First-principles data

At the r²SCAN level, an H atom (neighbours Ga at 1.59 Å (which has 4 O); nearest O at 2.49 and 2.60 Å) at an O vacancy holding one H (charge -1; as H on metal; the missing O was bonded to 2 In and 2 Ga; nearest metals Ga at 1.8 Å, Ga at 2.3 Å, In at 2.5 Å, Zn at 3.4 Å and In at 3.5 Å) in melt-quenched amorphous InGaZnO4 (quench rate 270 K/ps) (remark: such values missed their lab check, which had only other elements; a learned potential made the glass; the structure isn't a minimum in HSE06; it may ionize in a larger cell; metals trap two of the electrons, and in HSE06 such forms are almost never as stable as charge +1; includes a lasting rearrangement of the glass) shows a NQCC C_Q for ²H of 0.060 MHz and an asymmetry parameter η of the electric field gradient tensor of 0.15.